Computed values

rev-vdW-DF2 gives CH$_{3}$O adlayer on the Ir(100) surface (1.19 nm² surface supercell) a Ē_f per adsorbate (θ = 8.4 nm⁻², zero of energy: CH$_{4}$(g), H$_{2}$O(g), H$_{2}$(g)) of 0.92 eV and a Ē_f per adsorbate (θ = 10.1 nm⁻², zero of energy: CH$_{4}$(g), H$_{2}$O(g), H$_{2}$(g)) of 1.16 eV.
RPBE//rev-vdW-DF2 gives an adlayer of NH$_{2}$ on the Al-terminated (110) facet of ZrAl$_{3}$ in the D0₂₃ structure (1.47 nm² surface supercell) (remark: not checked against measurements; the surface itself rearranges; lies above a mixture of thinner and denser layers in rev-vdW-DF2) an average formation energy per adsorbate at a coverage of 8.2 nm⁻², relative to gas-phase NH$_{3}$ and H$_{2}$ of -0.41 eV.
r2SCAN+rVV10//rev-vdW-DF2 gives an adlayer of NiCp on Al-terminated NiAl(100) (1.49 nm² surface supercell) (remark: not checked against measurements) an average formation energy per adsorbed species at 0.7 per square nanometre, referred to solid nickel and the gases CH$_{4}$ and H$_{2}$ of 4.08 eV, an average formation energy per adsorbed species at 1.3 per square nanometre, referred to solid nickel and the gases CH$_{4}$ and H$_{2}$ of 4.16 eV, an average formation energy per adsorbed species at 2.0 per square nanometre, referred to solid nickel and the gases CH$_{4}$ and H$_{2}$ of 4.22 eV, an average formation energy per adsorbed species at 2.7 per square nanometre, referred to solid nickel and the gases CH$_{4}$ and H$_{2}$ of 4.28 eV, an average formation energy per adsorbed species at 3.3 per square nanometre, referred to solid nickel and the gases CH$_{4}$ and H$_{2}$ of 4.56 eV and an average formation energy per adsorbed species at 4.0 per square nanometre, referred to solid nickel and the gases CH$_{4}$ and H$_{2}$ of 5.02 eV.
RPBE//rev-vdW-DF2 predicts that O* on Al/Cu-terminated η2-CuAl(001) (b < c < a) (1.23 nm² surface supercell) (remark: not checked against measurements; the surface itself rearranges; lies above a mixture of thinner and denser layers in rev-vdW-DF2) has an E$_{f}$ per adsorbate at 4.1 nm⁻² (average, referenced to O$_{2}$(g)) of -3.43 eV.
optB88-vdW//rev-vdW-DF2 gives HCOO adlayer on the Rh(100) surface (1.16 nm² surface supercell) (remark: a forced packing, past saturation) a Ē_f per adsorbate (θ = 11.2 nm⁻², zero of energy: H$_{2}$O(g), CH$_{4}$(g), H$_{2}$(g)) of 2.08 eV and a Ē_f per adsorbate (θ = 12.0 nm⁻², zero of energy: H$_{2}$O(g), CH$_{4}$(g), H$_{2}$(g)) of 2.36 eV.
r2SCAN+rVV10//rev-vdW-DF2 gives the (110) facet of RuAl, Al/Ru-terminated, with adsorbed C$_{2}$H$_{5}$ (1.01 nm² surface supercell) (remark: not checked against measurements; the slab's lower magnetic state isn't used) an average formation energy per adsorbate at a coverage of 7.9 nm⁻², relative to gas-phase CH$_{4}$ and H$_{2}$ of 1.38 eV and an average formation energy per adsorbate at a coverage of 8.9 nm⁻², relative to gas-phase CH$_{4}$ and H$_{2}$ of 1.66 eV.
RPBE//rev-vdW-DF2 gives an adlayer of atomic O on Al/Cu-terminated θ-CuAl$_{2}$(101) (1.41 nm² surface supercell) (remark: not checked against measurements) an E$_{f}$ per adsorbate at 0.7 nm⁻² (average, referenced to O$_{2}$(g)) of -3.40 eV.